tetragonal Ca1 Rh2 Y1 (P4/mmm, tetragonal) | r2SCAN+rVV10 | shear modulus: 38 GPa | Young's modulus (Y): 101 GPa
tetragonal Ag1 Hf2 (I4/mmm, tetragonal) | DFT (PBEsol) | shear modulus: 56 GPa | Young's modulus (Y): 147 GPa